DFT results

Ba2Rh5B4 in Fddd / r2SCAN / formation enthalpy: -0.53 eV atom⁻¹
orthorhombic WCoP in Pnma / r2SCAN / formation enthalpy: -0.37 eV atom⁻¹
trigonal K$_2$ZrAs$_2$ in P$\bar{3}$m1 / BEEF-vdW / formation enthalpy: -0.56 eV atom⁻¹
tetragonal Mg$_4$ZnO$_5$ in I4/m / r2SCAN / formation enthalpy: -2.69 eV atom⁻¹